beta-Si3N4 (space group P63/m), oxygen interstitial adjacent to substitutional oxygen on the nitrogen site, ground-state configuration in each charge state by DFT-r2SCAN (remark: not checked against measurements) → relaxation volume in charge state -3 with the Fermi level at the valence band maximum 5.7 Å^3, relaxation volume ΔV_rel of the -3 charge state, Fermi energy at the conduction band edge -1.2 Å^3, linear strain dependence of the formation energy under in-plane biaxial tension on (001), defect charge -3, Fermi level pinned at the valence band edge -198 meV/%, dE_f/dε for uniaxial stress ∥ [100] (ε > 0 in tension, q = -3, E_F = E_VBM, min. over orientations) -137 meV/%, strain coefficient of the formation energy (tension positive) for uniaxial loading along [100] with free lateral relaxation, most positive over orientations, charge -3, Fermi level at E_V 59 meV/%